r2SCAN+rVV10 predicts that a surface Mo atom (bonded to 2 O and 10 Mo, and to O of the adsorbate; 1.1 Å below the adsorbate-free surface's top heavy atom) beside reacted MeSO3H (split into CH3O3S (on Mo) and H (on O)) on Mo(110)-(2×1)-O (θ = 1/2, 3-fold hollow sites) (coverage 0.89 per nm²) (remark: other products may be lower) has a shortest bond length Mo-O of 2.04 Å, a longest bond length Mo-O of 2.07 Å, a shortest bond length Mo-Mo of 2.58 Å, a longest bond length Mo-Mo of 3.21 Å and a bond length Mo-O (to the adsorbate) of 2.34 Å.